triclinic TaNbV2O10 (space group P1, no. 1) was studied in PBEsol, where its average distance from Ta to its 6 nearest neighbors equals 1.987 Å. Li2TaNbO6 (space group C2/m) was studied in PBEsol, where its average distance from Ta to its 6 nearest neighbors equals 1.990 Å. orthorhombic Ti2TaRuO8 (space group Immm, no. 71) was studied in PBEsol, where its average distance from Ta to its 6 nearest neighbors equals 1.993 Å. monoclinic Ta2W2SSe7 (space group Pm, no. 6) was studied in r2SCAN+D3(BJ), where its average distance from Ta to its 6 nearest neighbors equals 2.572 Å. Within PBE, monoclinic LaYTa2O8 (space group P2, no. 3) is found to have an average distance from Ta to its 6 nearest neighbors of 2.037 Å. monoclinic TaNb3As4O20 (space group Pm, no. 6) was studied in PBE, where its average distance from Ta to its 6 nearest neighbors equals 1.980 Å and its average distance from Nb to its 6 nearest neighbors equals 1.978 Å.